| crystal | space group | case | theory | mean outward NN displacement Δr around the defect [Å] | maximum host-atom displacement [Å] |
|---|---|---|---|---|---|
| Rb2LiAlH6 | P-3m1, No. 164 | neutral aluminum-on-lithium antisite, 60-atom simulation cell | HSE | -0.020 | 0.200 |
| Ni2AuCu | I-4m2, No. 119 | neutral nickel monovacancy (site 1 of 2), 32-atom simulation cell | r²SCAN | -0.002 | 0.076 |
| Zr5C3N2 | R-3m, No. 166 | neutral nitrogen monovacancy, 40-atom simulation cell | r²SCAN | 0.051 | 0.055 |
| TbCo3B2 | P6/mmm | neutral Tb vacancy, 36-atom cell | GGA-PBEsol | -0.015 | 0.261 |
| Hf3Zr2CN4 | C2/m, No. 12 | neutral carbon-on-nitrogen antisite (next to 6 Hf), 30-atom simulation cell | GGA-PBEsol | -0.017 | 0.025 |
| Ti2CuAl | P3m1 | neutral Ti vacancy (site 2 of 4), 32-atom cell | r²SCAN | -0.043 | 0.836 |
| Mg3Cd5Te8 | Pm | neutral Mg vacancy (site 1 of 3), 32-atom cell | r²SCAN | 0.026 | 0.329 |
| ordered YSc2.5In0.5N4 | P4/mmm, No. 123 | neutral nitrogen monovacancy (next to 2 In, 2 Sc and 2 Y), 32-atom simulation cell | r²SCAN | 0.037 | 0.125 |
| ordered Cd0.75Zn0.25S | P3m1, No. 156 | neutral sulfur monovacancy (site 2 of 8), 48-atom simulation cell | r²SCAN | -0.470 | 0.642 |
| Ti6Ni7 | R-3m, No. 166 | neutral titanium monovacancy (15-fold site), 52-atom simulation cell | r²SCAN | -0.022 | 0.152 |
| ordered In0.875Al0.125As | I-4m2, No. 119 | neutral indium monovacancy (site 1 of 3), 32-atom simulation cell | GGA-PBEsol | -0.285 | 0.402 |
| ZrSnS2Te2 | P-3m1, No. 164 | neutral tellurium monovacancy, 24-atom simulation cell | r2SCAN+D3(BJ) | -0.090 | 0.615 |
| ordered In0.25Al0.75As0.25Sb0.75 | Amm2, No. 38 | neutral aluminum-on-indium antisite, 32-atom simulation cell | r²SCAN | -0.129 | 0.134 |
| Ge11Si | R3, No. 146 | neutral germanium monovacancy (site 4 of 7), 48-atom simulation cell | r²SCAN | -0.297 | 0.424 |
| Cu2ZnSiSe3Te | Cm, No. 8 | neutral selenium monovacancy (site 1 of 2), 32-atom simulation cell | r²SCAN | 0.311 | 0.556 |
| InTaO4 | I4_1md, No. 109 | neutral oxygen monovacancy (next to 1 In and 2 Ta), 24-atom simulation cell | r²SCAN | -0.112 | 0.824 |